Simulation summary

| Compound | Symmetry | System | Functional | Electronic DOS in a window of about ±0.2 eV centered on the Fermi energy [states/eV per atom] |
|---|---|---|---|---|
| tetragonal Sc2HfCu | P4/mmm | (110) slab, 4.4 Å film | DFT-HSE06 | 0.857 |